Calculated properties

optB88-vdW//r²SCAN+rVV10 gives the reaction O-H* + Hf(NMe2)4 → O-Hf(NMe2)3* + HNMe2 (Hf(NMe2)4 = tetrakis(dimethylamido)hafnium) at a full inhibitor layer of 1,3-dimethylimidazol-2-ylidene (bound by IMe + H* → C5H9N2*; 0.7 per nm²) on amorphous SiO2 with 4.1 OH per nm² (1.45 nm² cell) (remark: not checked against measurements; from a constrained structure, not a true saddle; one patch of a glass that a learned potential made; the slab has a lower form) an ETS relative to the separated reactants of -0.93 eV and an activation barrier relative to the adsorbed state of 0.54 eV.